First-principles data

According to HSE06, O interstitial in amorphous InGaZnO4 (cooling rate 270 K/ps) (at a site where it rests at charge 0 as a peroxide ion, with O bonded to In at 2.17 Å, In at 2.23 Å, In at 2.24 Å, and O bonded to Ga at 1.90 Å, In at 2.25 Å) (remark: a learned potential made the glass; not checked against measurements, and a related check on crystals missed; the RPA puts such levels lower in energy; one site in one model) has a (0/−2) level's depth below the conduction band minimum of 1.07 eV.
According to DD-PBE0, interstitial H in amorphous In-Ga oxide (In:Ga = 1:1) (180-atom sample no. 5) (remark: a learned potential made the glass; not checked against measurements) has a charge transition level ε(+1/-1) below the CBM using the lowest-energy site of each charge state (-1 state restricted to the hydride) of -0.58 eV and an E_CBM − ε(+1/-1), each charge state in its own ground-state site of -0.29 eV.
At the HSE06 (relaxed in HSE06) level, interstitial oxygen in amorphous indium gallium oxide (In:Ga = 1:5) (site whose q = 0 relaxed structure is a peroxide, cation distances 1.85 Å (Ga) and 2.34 Å (Ga) for one O, 1.96 Å (Ga) and 2.18 Å (In) for the other) (remark: a learned potential made the glass; not checked against measurements, and a related check on crystals missed; the RPA puts such levels lower in energy; one site in one model; includes a lasting rearrangement of the glass) shows a (0/−2) level's depth below the conduction band minimum of 1.53 eV.
According to r2SCAN, H interstitial in amorphous In2O3 (sample #4, 180 atoms) (remark: a learned potential made the glass; not checked against measurements; the RPA puts such levels lower in energy) has a charge transition level ε(+1/-1) below the CBM using the lowest-energy site of each charge state (-1 state restricted to the hydride) of -1.30 eV.
According to DD-PBE0, hydrogen interstitial defect in amorphous In-Ga-Zn oxide of metal composition In:Ga:Zn = 2:1:3 (sample #5, 162 atoms) (remark: a learned potential made the glass; not checked against measurements) has a charge transition level ε(+1/-1) below the CBM using the lowest-energy site of each charge state (-1 state restricted to the hydride) of -0.61 eV and an E_CBM − ε(+1/-1), each charge state in its own ground-state site of -0.54 eV.
According to r2SCAN, the N_O defect in a-In-Ga-Zn-O with a cation ratio of In:Ga:Zn = 2:1:2 (at an O site with original Zn–O bonds of 2.03 and 2.08 Å and In–O bonds of 2.11 and 2.25 Å) (remark: a learned potential made the glass; not checked against measurements, and a related check on crystals missed; the RPA puts such levels lower in energy; one site in one model; in a larger cell the conduction band may take its electrons) has a (+1/−1) level's depth below the conduction band minimum of 0.46 eV.
According to HSE06 (relaxed in HSE06), interstitial oxygen in amorphous indium gallium oxide (In:Ga = 1:2) (at the position where it settles into a peroxide moiety at charge 0, one O bridging Ga atoms at 1.90 and 2.05 Å, the other bridging Ga atoms at 1.97 and 2.01 Å) (remark: a learned potential made the glass; not checked against measurements, and a related check on crystals missed; one site in one model) has a (−1/−2) level's depth below the conduction band minimum of 1.87 eV and a (−1/−2) level relative to the valence band maximum of 1.22 eV.
According to HSE06, the N_O defect in a-In-Ga-Zn-O with a cation ratio of In:Ga:Zn = 5:1:3 (site-averaged) (remark: a learned potential made the glass; not checked against measurements, and a related check on crystals missed; the RPA puts such levels lower in energy) has a (+1/−1) level's depth below the conduction band minimum of 0.54 eV.
According to dielectric-dependent range-separated hybrid r2SCAN, a vacancy of B in free-standing monolayer h-BN (remark: the conduction band edge is a weakly bound state; such values missed their lab check) has a (0/−1) level's depth below the conduction band minimum of 4.10 eV and a (−1/−2) level's depth below the conduction band minimum of 0.27 eV.
At the r2SCAN level, an interstitial O2 molecule in 1:1:2 amorphous In-Ga-Zn oxide (ratio In:Ga:Zn) (at the edge of a void, where it stays an S = 1 O2 molecule at net charge 0, neither O attached to a metal atom) (remark: a learned potential made the glass; not checked against measurements, and a related check on crystals missed; one site in one model) shows a (0/−2) level's depth below the conduction band minimum of 0.36 eV, a (0/−1) level's depth below the conduction band minimum of 0.68 eV and a (−1/−2) level's depth below the conduction band minimum of 0.04 eV.
According to HSE06, hydrogen interstitial defect in amorphous In-Ga-Zn oxide of metal composition In:Ga:Zn = 4:1:1 (site-averaged) (remark: a learned potential made the glass; not checked against measurements; the RPA puts such levels lower in energy; some of its traps are shallow in r2SCAN, and may ionise in a larger cell) has a (+1/−1) level's depth below the conduction band minimum of -0.90 eV and a +1/-1 defect level depth below the conduction band edge (positive = below EC), after any hop to a lower-energy site in each charge state of -0.90 eV.
According to HSE06 (relaxed in HSE06), an O vacancy in amorphous In-Ga-Zn oxide (In:Ga:Zn = 2:1:1) (171-atom sample no. 8) (remark: a learned potential made the glass; not checked against measurements; the RPA puts such levels lower in energy) has an E_CBM − ε(+2/0), each charge state in its own ground-state site of -0.30 eV.
According to HISS, the F dopant at the O site of amorphous In-Zn-O with cation ratio In:Zn = 1:3 (site: O, original first shell: 3 Zn at 1.97/1.99/2.06 Å + 1 In at 2.22 Å) (remark: a learned potential made the glass; not checked against measurements; one site in one model) has a (+1/−1) level's depth below the conduction band minimum of -1.62 eV.
According to HSE06, interstitial oxygen in amorphous indium zinc oxide (In:Zn = 1:5) (site relaxing to a peroxide at q = 0, d(O–Zn) = 2.05 Å and d(O–In) = 2.39 Å on the first O, d(O–Zn) = 2.03, 2.22 Å on the second) (remark: a learned potential made the glass; not checked against measurements, and a related check on crystals missed; the RPA puts such levels lower in energy; one site in one model) has a (0/−2) level's depth below the conduction band minimum of 0.40 eV.
At the r2SCAN level, the Cl_O defect in a-In-Ga-Zn-O with a cation ratio of In:Ga:Zn = 5:1:6 (oxygen position formerly bound to one gallium (1.82 Å) and two indium atoms (2.13, 2.19 Å)) (remark: a learned potential made the glass; not checked against measurements; one site in one model; in a larger cell the conduction band may take its electrons) shows a (+1/−1) level's depth below the conduction band minimum of -1.68 eV.
At the HSE06 level, an interstitial O2 molecule in 4:2:3 amorphous In-Ga-Zn oxide (ratio In:Ga:Zn) (next to a void, where at charge 0 it settles as molecular O2 in the triplet state, one O lacking metal bonds and the other forming a 2.59 Å bond to In) (remark: a learned potential made the glass; not checked against measurements, and a related check on crystals missed; one site in one model; includes a lasting rearrangement of the glass) shows a (0/−1) level's depth below the conduction band minimum of 0.84 eV and a (−1/−2) level's depth below the conduction band minimum of 0.35 eV.
At the HISS level, self-trapped holes (a peroxide at charge +2) in amorphous In-Ga-Zn oxide (In:Ga:Zn = 3:1:2) (on atoms within a few Å of an O site at the top of the valence band, originally bonded to Ga at 1.86 Å, Zn at 1.98 Å, Zn at 2.16 Å, In at 2.21 Å) (remark: a learned potential made the glass; not checked against measurements, and a related check on crystals missed; one site in one model) shows a (+2/0) level's depth below the conduction band minimum of 1.66 eV and a (+2/0) level relative to the valence band maximum of 1.40 eV.
At the HSE06 level, the N dopant at the O site of amorphous Ga-Zn-O with cation ratio Ga:Zn = 1:5 (on a fourfold-coordinated O site with Zn neighbors at 1.90, 1.95, 1.99 and 2.06 Å in the defect-free host) (remark: a learned potential made the glass; not checked against measurements, and a related check on crystals missed; a single hole may be bound too weakly; one site in one model) shows a (+1/0) level's depth below the conduction band minimum of 1.44 eV, a (0/−1) level's depth below the conduction band minimum of 1.06 eV, a (+1/0) level relative to the valence band maximum of 1.08 eV and a (0/−1) level relative to the valence band maximum of 1.46 eV.
According to HISS, interstitial O in amorphous In-Zn oxide (In:Zn = 1:2) (at a site where it rests at charge 0 as a peroxide ion, with O bonded to Zn at 1.97 Å, In at 2.09 Å, and O bonded to Zn at 2.06 Å, Zn at 2.12 Å, Zn at 2.18 Å) (remark: a learned potential made the glass; not checked against measurements, and a related check on crystals missed; one site in one model) has a (0/−2) level's depth below the conduction band minimum of 0.81 eV and a (0/−2) level relative to the valence band maximum of 2.09 eV.
According to HISS, an O vacancy in amorphous In-Ga-Zn oxide (In:Ga:Zn = 1:3:6) (154-atom sample no. 6) (remark: a learned potential made the glass; not checked against measurements) has an E_CBM − ε(+2/0), each charge state in its own ground-state site of 0.37 eV.
At the HSE06 level, oxygen vacancy in amorphous indium–zinc oxide (In:Zn atomic ratio 5:1) (sample #2, 174 atoms) (remark: a learned potential made the glass; not checked against measurements; the RPA puts such levels lower in energy) shows an E_CBM − ε(+2/0), each charge state in its own ground-state site of -0.41 eV.
According to r2SCAN, the N dopant at the O site of amorphous In-Ga-O with cation ratio In:Ga = 2:1 (oxygen position formerly bound to one gallium (1.90 Å) and two indium atoms (2.03, 2.18 Å)) (remark: a learned potential made the glass; not checked against measurements, and a related check on crystals missed; a single hole may be bound too weakly; one site in one model) has a (+1/0) level's depth below the conduction band minimum of 0.09 eV, a (0/−1) level's depth below the conduction band minimum of -0.14 eV, a (+1/0) level relative to the valence band maximum of 1.28 eV and a (0/−1) level relative to the valence band maximum of 1.52 eV.
At the r2SCAN level, hydrogen interstitial defect in amorphous In-Ga-Zn oxide of metal composition In:Ga:Zn = 2:2:1 (sample #1, 168 atoms) (remark: a learned potential made the glass; not checked against measurements; the RPA puts such levels lower in energy) shows a charge transition level ε(+1/-1) below the CBM using the lowest-energy site of each charge state (-1 state restricted to the hydride) of -1.11 eV.
According to HSE06, a peroxo defect of charge +2 arising from hole self-trapping in noncrystalline In-Zn oxide (In:Zn molar ratio 1:1) (on atoms near (within a few Å of) an O site of the highest valence state, which started with Zn bonds of 1.95, 1.97 and 2.16 Å and one In bond of 2.17 Å) (remark: a learned potential made the glass; not checked against measurements, and a related check on crystals missed; one site in one model) has a (+2/0) level's depth below the conduction band minimum of 0.91 eV and a (+2/0) level relative to the valence band maximum of 0.96 eV.